At the r2SCAN on r2SCAN+rVV10 geometries level, a surface Hf atom (bonded to 6 O, and to O of the adsorbate; 0.8 Å below the adsorbate-free surface's top heavy atom) beside intact adsorbed Si(OEt)4 on bare, unpassivated (-111) surface of the monoclinic polymorph of HfO2 (adsorption density 0.76 nm⁻²) shows a ground-state partial charge on Hf from Bader analysis of 2.65 e and a Bader atomic charge q(Hf) in the core-hole final state, hole charge counted of 2.80 e.